First-principles data

InGaZnO4 (P2/m), substitutional aluminum impurity at the zinc site neighboring a zinc vacancy defect, Ga and Zn ordered in rows, charge 0, spin 1/2, about C1 symmetry, nucleus: Ga with 4 O at 1.87 to 1.88 Å, 2.36 Å from the atom with the most spin by DD-PBE0 on HSE06 geometries (remark: this charge is never the stable one; the isotropic part lacks core polarization) -> isotropic hyperfine parameter a(⁶⁹Ga) -69.1 MHz, anisotropic part (A∥ − a_iso)/2 of the ⁶⁹Ga hyperfine interaction 1.23 MHz
zinc-blende GaAs (F-43m), arsenic–gallium divacancy, charge -1, spin 1/2, about Cs symmetry, nucleus: Ga with 4 As at 2.46 Å, 4.03 Å from the atom with the most spin, mean of 2 alike by DD-PBE0 on HSE06 geometries (remark: this charge is never the stable one; the isotropic part lacks core polarization) -> isotropic hyperfine parameter a(⁶⁹Ga) 72.5 MHz, anisotropic part (A∥ − a_iso)/2 of the ⁶⁹Ga hyperfine interaction 4.38 MHz
monoclinic Ga2O3, gallium vacancy defect, charge -1, spin 1, on the Ga site with 4 O at a mean 1.84 Å, about C2h symmetry, nucleus: Ga with 6 O at 1.97 to 2.03 Å, part of the defect, 3.72 Å from the atom with the most spin by DD-PBE0 on HSE06 geometries (remark: the isotropic part lacks core polarization) -> isotropic hyperfine parameter a(⁶⁹Ga) -1.72 MHz, anisotropic part (A∥ − a_iso)/2 of the ⁶⁹Ga hyperfine interaction 0.38 MHz
wurtzite GaN (P63mc), Cu on Ga's site, charge +1, spin 3/2, about C3v symmetry, nucleus: Ga with 4 N at 1.94 to 1.95 Å, 5.51 Å from the atom with the most spin, mean of 3 alike by PBEsol on HSE06 geometries (remark: the isotropic part lacks core polarization) -> isotropic hyperfine parameter a(⁶⁹Ga) -3.72 MHz, anisotropic part (A∥ − a_iso)/2 of the ⁶⁹Ga hyperfine interaction 0.16 MHz